DFT results

With r²SCAN+U, we obtain for CsYbCoO3 in Cmcm a mean Cs Bader volume of 33.7 Å3, a mean Yb Bader volume of 12.7 Å3, a mean Co Bader volume of 10.9 Å3 and a mean O Bader volume of 16.3 Å3.

With r2SCAN, we obtain for BaLi$_2$O$_7$Pu$_2$ in No. 139 an in-plane (ab) electron effective mass of 7.5 mₑ.

With r²SCAN+rVV10 shifted to the HSE06 gap, we obtain for Ba$_2$ErInS$_5$ in No. 36 a n (E ∥ a, λ = 589 nm) of 2.45, an index of refraction along b at a wavelength of 589 nm of 2.40 and a n$_c$(589 nm) of 2.44.

Calculations on OTi$_2$Zn in No. 63 with r2SCAN yield a stiffness coefficient c$_{44}$ of 52.8 GPa, a stiffness coefficient c$_{55}$ of 97.7 GPa and a stiffness coefficient c$_{66}$ of 94.4 GPa.

With r²SCAN+U, we obtain for Ba$_3$Fe$_2$O$_9$Y in No. 164 a mean Ba Bader volume of 21.2 Å3, a mean Y Bader volume of 11.6 Å3, a mean Fe Bader volume of 6.9 Å3 and a mean O Bader volume of 12.6 Å3.

Calculations on BaCu$_2$Zn$_5$ in No. 71 with r2SCAN yield a reflectance (λ = 450 nm) of 70 %, a reflectance (λ = 550 nm) of 76 %, a reflectance (λ = 633 nm) of 76 % and a reflectance (λ = 650 nm) of 76 %.

With r²SCAN+rVV10, we obtain for Na$_4$Se$_4$Sn in No. 114 an in-plane (ab) electron effective mass of 0.30 mₑ and a m$_e$*[001] of 0.32 mₑ.

With r2SCAN, we obtain for AlMo$_2$O$_8$Tl in No. 164 a mean Bader effective charge Q$_B$ of Tl of 0.87 e, a mean Bader effective charge Q$_B$ of Al of 2.62 e, a mean Bader effective charge Q$_B$ of Mo of 2.75 e and a mean Bader effective charge Q$_B$ of O of -1.12 e.

With r2SCAN, we obtain for HfRuScZn in No. 99 a ρλ along the worst axis of 18.1 ×10⁻¹⁶ Ω m².

Calculations on CrMgO$_7$P$_2$ in No. 14 with r²SCAN+U yield an enthalpy of formation of -2.58 eV/atom.

Calculations on Al$_2$BCa$_2$FeHO$_{16}$Si$_4$ in No. 2 with r²SCAN+U yield a stiffness coefficient c$_{24}$ of 17.3 GPa, a stiffness coefficient c$_{25}$ of 0.5 GPa, a stiffness coefficient c$_{26}$ of 4.2 GPa, a stiffness coefficient c$_{34}$ of 4.1 GPa, a stiffness coefficient c$_{35}$ of 5.4 GPa and a stiffness coefficient c$_{36}$ of -0.4 GPa.

Calculations on Au$_4$Cu$_5$Mn in No. 12 with r2SCAN yield an enthalpy of formation of -0.08 eV/atom.

With r2SCAN, we obtain for As$_3$InRh$_4$ in No. 44 a principal EFG component V$_{zz}$ at the In site of 8.81 ×10²¹ V/m², a quadrupole asymmetry parameter for indium of 0.94, a size of the In NMR quadrupolar coupling C$_Q$ of 164 MHz and an In NQR frequency ν$_{NQR}$ (highest line) of 25.3 MHz.

Calculations on CoHfRhSc in No. 216 with r2SCAN yield a logarithmic volume derivative of the magnetic moment of 1.36 and a hydrostatic bulk modulus of 148 GPa.

Calculations on C12H12Cl4N2O2U in P-1 with r²SCAN+rVV10 yield a density-of-states mass of conduction electrons of 20 mₑ, a conduction band effective density of states N$_c$ at room temperature of 2.3e+21 cm^-3, an energy separation to the next conduction band of 0.01 eV, an effective hole mass of 2.7 mₑ, a hole DOS effective mass of 7.1 mₑ and a N$_v$ at room temperature of 4.8e+20 cm^-3.

With r²SCAN+rVV10, we obtain for C13H8CuF3N2Se in C2/m a volume of 11.1 Å³/atom.

Calculations on Bi$_4$CaRh$_6$ in No. 187 with r2SCAN (remark: metallic, and in good metals electrons carry most of the heat) yield a Pugh's ratio B/G of 4.28, a longitudinal sound velocity of 3.91 km/s, a transverse elastic wave velocity v$_t$ of 1.65 km/s, a Debye-averaged speed of sound of 1.87 km/s, a Debye temperature T$_D$ of 206 K and an amorphous limit of the lattice thermal conductivity of 0.55 W/mK.

With r²SCAN+U, we obtain for ordered spinel Li$_2$MgMn$_3$O$_8$ a Pugh's ratio B/G of 1.69, a longitudinal sound velocity of 7.69 km/s, a transverse elastic wave velocity v$_t$ of 4.42 km/s, a Debye-averaged speed of sound of 4.91 km/s, a Debye temperature T$_D$ of 684 K and an amorphous limit of the lattice thermal conductivity of 2.0 W/mK.

Calculations on TiRhPdSn in I-4m2 with r2SCAN yield a mean Ti Bader volume of 10.1 Å3, a mean Rh Bader volume of 18.7 Å3, a mean Pd Bader volume of 17.8 Å3 and a mean Sn Bader volume of 17.3 Å3.

With r²SCAN+rVV10 shifted to the HSE06 gap, we obtain for C$_9$H$_4$Cl$_6$O$_4$ in No. 4 a principal index of refraction at λ = 589 nm with vibration direction 30° from c of 1.67, an index of refraction along b at a wavelength of 589 nm of 1.74 and a refractive index at 589 nm in a direction 42° from the a axis of 1.77.

Calculations on LaAu2InSi in P4/nmm with r2SCAN (remark: metallic, and in good metals electrons carry most of the heat) yield a Pugh's ratio B/G of 2.34, a longitudinal sound velocity of 3.90 km/s, a transverse elastic wave velocity v$_t$ of 2.03 km/s, a Debye-averaged speed of sound of 2.27 km/s, a Debye temperature T$_D$ of 243 K and an amorphous limit of the lattice thermal conductivity of 0.57 W/mK.

With r²SCAN+rVV10, we obtain for Ba$_2$Bi$_2$Mn$_2$O in No. 194 a mean Ba Bader volume of 28.1 Å3, a mean Mn Bader volume of 17.1 Å3, a mean Bi Bader volume of 46.7 Å3 and a mean O Bader volume of 14.7 Å3.

With r2SCAN, we obtain for Au8Sn2Ge in C2/m a lightness in the CIE L*a*b* color space of 88, an a* of 0.00, a b* of 7 and a CIE 1976 a,b chroma of 7.

Calculations on Cu$_8$In$_3$Mg in No. 156 with r2SCAN yield a reflectance (λ = 450 nm) of 69 %, a reflectance (λ = 550 nm) of 74 %, a reflectance (λ = 633 nm) of 74 % and a reflectance (λ = 650 nm) of 74 %.